Computed values

- CoRhAs [Pnma]: r2SCAN mean Bader basin volume (Co) 10.2 Å³, mean Bader basin volume (Rh) 15.0 Å³, mean Bader basin volume (As) 13.6 Å³
- Ag2AlMg [P4/mmm]: r2SCAN absorption of a small sphere in water (400 to 700 nm) 10 μm²/μm³, absorption of a small sphere in water (700 to 1350 nm) 4.6 μm²/μm³